Simulation summary

We ran DFT-PBEsol on Ge2N2O [Cmc21] (+1% biaxial strain in the (001) plane, other dimensions held) (remark: doubtful) and found that its hole mass (harmonic mean over directions) is 1.596 m_e.